According to r2SCAN+U, KSrMnO₄ [P2₁2₁2₁, orthorhombic] has a hole eff. mass (a direction) of 3.2 m_e, a hole mass along the b-axis of 5.6 m_e and a mh* (∥ c) of 6.6 m_e.